DFT results

At the DFT-r2SCAN level, Si4Ti2V3 (P2_1/c) (remark: metallic, and in good metals electrons carry most of the heat) shows a bulk over shear modulus of 1.50, a longitudinal sound speed of 8.38 km/s, a transverse sound speed of 4.98 km/s, a mean sound speed of 5.52 km/s, a Debye temperature of 687 K and a minimum lattice thermal conductivity of 1.8 W/(m K).
According to r²SCAN+rVV10, Al7Te10 (R32) has a bulk over shear modulus of 1.41, a longitudinal sound speed of 3.22 km/s, a transverse sound speed of 1.94 km/s, a mean sound speed of 2.15 km/s, a Debye temperature of 201 K and a minimum lattice thermal conductivity of 0.39 W/(m K).
At the DFT-r2SCAN level, AgCr4GaSe8 (F-43m) shows a bulk over shear modulus of 2.45, a longitudinal sound speed of 4.53 km/s, a transverse sound speed of 2.33 km/s, a mean sound speed of 2.61 km/s, a Debye temperature of 279 K and a minimum lattice thermal conductivity of 0.66 W/(m K).
According to DFT-r2SCAN, MnRh6Pd (P4/mmm) (remark: metallic, and in good metals electrons carry most of the heat) has a bulk over shear modulus of 2.02, a longitudinal sound speed of 5.77 km/s, a transverse sound speed of 3.15 km/s, a mean sound speed of 3.52 km/s, a Debye temperature of 436 K and a minimum lattice thermal conductivity of 1.2 W/(m K).